Calculated properties

Formula	Space group	Case	Method	Remark	Result
Ni5Ge3 (nickel germanide)	P6_3/mcm, hexagonal	-	AM05	-	near-Fermi-level density of states (DOS, window half-width ≈ 0.4 eV) 0.420 states/eV per atom
Mn2AlB2 MAB phase	Cmmm, orthorhombic	Pd_Mn, substituted fraction x = 1/10	r2SCAN meta-GGA	doubtful	near-Fermi-level density of states (DOS, window half-width ≈ 0.4 eV) 0.474 states/eV per atom; near-EF spin polarization 10.30 %; total spin magnetic moment of the cell 6.524 μ_B; largest atomic spin magnetic moment 1.625 μ_B
CaYSe2 (calcium yttrium selenide)	P4/mmm, tetragonal	Pb_Ca, substituted fraction x = 1/8	HSE12s	-	near-Fermi-level density of states (DOS, window half-width ≈ 0.4 eV) 0.275 states/eV per atom
TaNb3C4 (tantalum niobium carbide)	Pm-3m, cubic	-	LAK	-	near-Fermi-level density of states (DOS, window half-width ≈ 0.4 eV) 0.336 states/eV per atom